Simulation summary

Fe on Ga's site next to a vacancy of N in wurtzite GaN (P63mc) (charge +3, spin 5/2, about C3v symmetry, nucleus: Ga with 4 N at 1.91 to 2.00 Å and 1 Fe at 2.71 Å, 2.71 Å from the atom with the most spin, mean of 3 alike) was studied in r2SCAN on HSE06 geometries (remark: the sign means little, as η is near 1), where its nuclear quadrupole coupling constant (NQCC) of gallium-69 equals 22.5 MHz.
zinc- and tantalum-codoped wurtzite GaN, with 8.33% and 4.17% of cation sites occupied, respectively (zero pressure, one Ga42Zn4Ta2N48 SQS) was studied in HSE06 hybrid DFT (remark: the same calculation in r2SCAN+rVV10 missed its lab check), where its in-plane optical dielectric constant (perpendicular to c) equals 5.24 and its ε_∞,∥ equals 5.39.
A Ga atom (bonded to 4 O; 3.81 Å from the defect) at an O vacancy (charge 0; the missing O was bonded to 3 In and 1 Zn; nearest metals Zn at 1.6 Å, In at 2.0 Å, In at 2.2 Å, In at 2.4 Å and In at 3.6 Å) in amorphous phase of In-Ga-Zn-O with 5:1:3 cation stoichiometry was studied in LAK on r2SCAN geometries (remark: such values missed their lab check; a learned potential made the glass; it may ionize in a larger cell), where its ⁷¹Ga quadrupolar coupling constant C_Q equals 14.0 MHz.
A Zn atom (bonded to 4 O; 3.59 Å from the defect) at an O vacancy (charge 0; the missing O was bonded to 3 In and 1 Ga; nearest metals In at 1.6 Å, In at 2.2 Å, In at 2.5 Å, Ga at 2.6 Å and Zn at 3.4 Å) in a-InGaZnO4 (low density, 4.75 g/cc) was studied in r2SCAN meta-GGA (remark: not checked against measurements; a learned potential made the glass; with the core hole its sign may differ), where its initial-state contribution to the Zn 1s binding energy shift from the average over Zn atoms in the defect-free film equals 0.13 eV and its initial-state chemical shift of the Zn 1s XPS binding energy from the same atom's defect-free value equals -0.01 eV.
t-phase ZrO2 (P42/nmc) doped with 12.5% Y (cation-site basis) and 6.25% F (anion-site basis) (zero pressure, one Zr28Y4O60F4 SQS) was studied in HSE06 on r2SCAN+rVV10 geometries (remark: not checked against measurements), where its HOMO energy relative to the polar Pca2_1 phase, anion-aligned equals -0.13 eV and its CBO with respect to the polar Pca21 phase, aligned at the anions equals 0.13 eV.
an adlayer of SiCl on Si-terminated PtSi(011) (axes b < a < c) (1.58 nm² cell) was studied in rev-vdW-DF2 (remark: lies above a mixture of thinner and denser layers in rev-vdW-DF2), where its work function Φ at 5.1 nm⁻² equals 5.37 eV and its mean Bader charge per adsorbate at 5.1 per nm² equals 0.27 e.
The point defect H_i in α-aluminum(III) oxide (R-3c) (charge +1, C1 symmetry, local vibrational mode: the 2nd highest of 3, a bend or wag of H across its bond to O) was studied in PBEsol at r2SCAN's lattice, where its harmonic vibrational wavenumber equals 1296 1/cm.
B on In's site in free-standing monolayer InSe was studied in HSE06 hybrid DFT (remark: not checked against measurements), where its formation energy when neutral (from α-B and solid In) equals 2.00 eV.
the gas-phase reaction WCl5(PH3) → WCl5 + PH3 was studied in PBE0-D3(BJ) (remark: this method missed its lab check; spin-orbit coupling is treated only roughly), where its bond-breaking enthalpy at 298 K equals 75.2 kJ/mol and its entropy change of the reaction at 298 K and 1 bar equals 140 J/(mol K).
Within rev-vdW-DF2, an adsorbed layer of CHC on Si-terminated Mo5Si3(110) (cell cross-section 1.01 nm^2) (remark: the surface itself rearranges) is found to have a work function Φ at 9.9 nm⁻² of 3.55 eV, a mean Bader charge per adsorbate at 9.9 per nm² of -1.13 e, a work function Φ at 11.9 nm⁻² of 3.29 eV and a mean Bader charge per adsorbate at 11.9 per nm² of -1.20 e.
missing O atom near the interface of amorphous HfO2 with amorphous InGaZnO4 (at a depth of 6.4 Å in amorphous InGaZnO4 from interface 1, with 1 Ga, 2 In and 1 Zn nearest neighbors, E_F = E_VBM of a-InGaZnO4, relative to molecular O2) was studied in HSE06 hybrid DFT (remark: one site in one model; not checked against measurements), where its defect formation energy E_f for q = +1 equals 2.17 eV and its defect formation energy E_f for q = 0 equals 4.15 eV.
ZrF4 + HCl → ZrClF3 + HF (gas-phase protonolysis) was studied in PW6B95-D3(BJ)//ωB97X-D3(BJ) (remark: the same calculation in ωB97M-V missed its lab check on activation energies; the saddle lies below the separated products), where its activation enthalpy ΔH‡ at 298 K for the singlet pathway from isolated reactants equals 15.6 kJ/mol.